{"formula": "amorphous Sb11Si5Se84", "xc": "r²SCAN with HSE06's shift", "remark": "a learned potential made the glass; this method failed a lab check: Tauc gap, between like materials", "calculated Tauc gap [eV]": 1.51}
{"formula": "amorphous Si78Zr22 oxynitride with 35% N", "xc": "r²SCAN with HSE06's shift", "remark": "a learned potential made the glass", "calculated Tauc gap [eV]": 3.86, "refractive index at 633 nm": 1.846}
{"formula": "amorphous Si63B21K16 oxide", "xc": "r²SCAN with HSE06's shift", "remark": "a learned potential made the glass", "calculated Tauc gap [eV]": 7.06, "refractive index at 633 nm": 1.466}
{"formula": "amorphous Zn54Ge21W20Sn5 oxide", "xc": "r²SCAN with HSE06's shift", "remark": "a learned potential made the glass", "calculated Tauc gap [eV]": 3.89, "refractive index at 633 nm": 1.914}